First-principles data

Crystal, Space group, System, Theory, Surface energy [J/m²]
Sc2Ta3Ge4 (scandium tantalum germanide), "Pnma, no. 62", (111)-oriented surface, DFT-r2SCAN, 1.88
Hf-Ni-Ga compound Hf2NiGa3, "Cm, no. 8", "(31-2)-oriented surface, non-spin-polarized", DFT-r2SCAN, 1.71
ilmenite-type MnGeO3, -, (0001)-oriented surface, DFT-r2SCAN, 0.79
La-Ni-Al compound La2Ni7Al3, "P2/m, no. 10", "(10-1)-oriented surface, non-spin-polarized", r2SCAN+rVV10, 1.70
ScRhGe (scandium rhodium germanide), "Pnma, no. 62", (100)-oriented surface, DFT-r2SCAN, 1.82
Bi3AsTe2, "C2/c, no. 15", (001)-oriented surface, r2SCAN+rVV10, 0.28
Ca4Sb2Te, "I-42d, no. 122", (211)-oriented surface, r2SCAN+rVV10, 0.80
Ti5Si3C, "P63/mcm, no. 193", (10-11)-oriented surface, DFT-r2SCAN, 2.29
SrCa3O4, I4/mmm, (001) surface, DFT-r2SCAN, 0.73
Y-Zn compound Y2Zn3, "Cmcm, no. 63", (010)-oriented surface, DFT-r2SCAN, 0.92
Ni-Bi compound NiBi3, "Pnma, no. 62", "(102)-oriented surface, non-spin-polarized", r2SCAN+rVV10, 0.37
La4Ga6O15, Ima2, (101) surface, DFT-r2SCAN, 1.17
CsScO2 (cesium scandium oxide), "Fd-3m, no. 227", (111)-oriented surface, DFT-r2SCAN, 0.63
Gd-Mg-Ru compound GdMg2Ru, "Cmcm, no. 63", (001)-oriented surface, DFT-r2SCAN, 0.93
BiGa2S4 (bismuth gallium sulfide), "P4/nnc, no. 126", (110)-oriented surface, DFT-r2SCAN, 0.33
CaPt2Ge2, P4/nmm, (103) surface, DFT-r2SCAN, 0.92